DFT results

We ran PBEsol+DMFT on a substitutional tungsten impurity at the molybdenum site (W<sub>Mo</sub>) (site 2 of 2) in Cu<sub>3</sub>Mo<sub>2</sub>O<sub>9</sub> (#2) (1-in-4 replacement) and found that its max. long-lived d moment (PM state) is 0.860 μB and its instantaneous d-shell moment (maximum over sites) is 0.946 μB.

When Ti<sub>2</sub>Ni<sub>5</sub>Pd (#139) is calculated with PBEsol+DMFT, the max. long-lived d moment (PM state) is 0.108 μB, the instantaneous d-shell moment (maximum over sites) is 1.612 μB and the m*/m<sub>band</sub> is 1.209.